{"compound": "Hf6O", "space_group": "R-3, No. 148", "method": "DFT-r2SCAN", "density [g/cc]": 13.28, "energy relative to the most stable decomposition products [meV per atom]": -23, "atomisation energy per atom [eV/atom]": 6.73, "D(EF) [per eV per atom]": 0.26}